First-principles data

[DFT (PBE)] In2GaAl3N6 [P3m1]: lattice constant a = 3.281 Å, lattice constant c = 16.15 Å, density = 5.120 g/cm³, mean distance to the nearest neighbour = 1.949 Å, shortest distance from Ga to its first shell of neighbours = 1.945 Å, longest distance from Ga to its first shell of neighbours = 1.999 Å
[PBE+D3] MgBi2 [P6/mmm]: volume = 29.9 Å³ per atom